First-principles data

Hf2Se3 [R-3, rhombohedral] / PET-OMat-S (machine-learned potential) / elastic stiffness c44: 49.42 GPa / Voigt-Reuss-Hill Poisson ratio ν_VRH: 0.283
Ba2FeNbO6 [Fm-3m] / BLYP (remark: not the ground state) / highest spin moment of any atom: 3.812 μ_B
Y3AlN [Pm-3m] / TPSS / electronic density of states near the Fermi level (within about 0.4 eV): 0.393 states/eV per atom
Cu2AsSe2S [Cmc21, orthorhombic], (010) facet, 11.0 Å film / PET-OMat-S (machine-learned potential) / surface energy: 0.09 J m-2
CuScY [I4mm, tetragonal] / DFT-HSE06 / electronic density of states near the Fermi level (within about 0.4 eV): 0.701 states/eV per atom
ZnCoIrZr [F-43m, cubic], Pt_Ir center, 1 in 8 / r2SCAN+rVV10 / spin polarization P close to the Fermi level: -4.81 % / highest spin moment of any atom: 1.071 μ_B
SnSSe [C2/c], sheet, 2 layers / r2SCAN+D3(BJ) / E_vac − E_CBM: 5.23 eV
SnHfSe2Te2 [P-3m1, trigonal], Bi_Hf center, 1 in 4 / r2SCAN+D3(BJ) / lattice constant a: 3.938 Å / unit cell dimension c: 12.97 Å / average bond length at the dopant site (6 nearest neighbors): 3.031 Å / ΔV_atom/V_atom: 2.273 %